Computed values

Compound & Symmetry & Method & Reflectivity at 589 nm [%] & Index of refraction n for 589 nm light & Im(ñ) at 589 nm & Index of refraction n for 193 nm light & Im(ñ) at 193 nm \\
\hline
Co1 Ta2 & I4/mcm & SCAN+rVV10 & 60.06 & 3.580 & 3.857 & 1.769 & 2.625 \\
Au1 Ge1 Hf1 Si1 & P4/nmm & r²SCAN & 58.19 & 3.207 & 3.603 & 1.448 & 2.415 \\